Simulation summary

We ran PBEsol on HfTa2WC4 [P2/m] (remark: doubtful: the cell and its end members may not have kept one structure) and found that its enthalpy of mixing ΔH_mix from the R3̄m end members Ta₃WC₄ and Hf₃WC₄ is -21.77 meV per atom.
We ran HSE06 on the (010) facet of magnesium hafnium titanium nitride (Mg₃HfTi₂N₆) [C2/m] (4.6 Å thick film) and found that its calculated band gap E_g is 1.2 eV.
We ran r²SCAN on substitutional Te on the S site (TeS) (site 2 of 2) in Sn₂S₃Se [C2] (1 out of 18) and found that its calculated largest energy gap near the Fermi level is 1.853 eV and its calculated E_LUMO − E_HOMO is 1.853 eV.
When titanium tin oxide (Ti₆Sn₂O) [P3̄m1] is calculated with r²SCAN, the length of lattice vector a is 5.915 Å and the lattice parameter c is 4.765 Å.
We ran r²SCAN on a neutral Nb vacancy (site 1 of 2) in Nb3V2N5 [P-6m2] (40-atom cell) and found that its DOS near E_F (about ±0.4 eV) is 0.241 states/eV per atom.
We ran HSE06 on a thin film exposing the (110) face of BeGeN₂ (ca. 7 Å thick, in the ordered crystal's own setting, outermost Be sites occupied by Cd) and found that its calculated band gap E_g is 1.5 eV.
We ran r²SCAN+rVV10 on the (100) facet of cesium palladium telluride (Cs₂PdTe₂) [Immm] (4.1 Å thick film) and found that its electron affinity χ is 3.1 eV.
When BiSb3Se4Te2 [Cm] is calculated with r²SCAN+D3(BJ), the volume per atom is 29 A^3/atom.